formula  symmetry  system  theory  remark  result
C12H36Br2P4Tc  I-42m  pressurized to 3 GPa  rev-vdW-DF2  -  net spin moment 0.02 Bohr magnetons per atom
V2Si  I4/mcm  -  MACE-MPA-0 (machine-learned potential)  without LO-TO splitting  top zone-centre optical mode 319 1/cm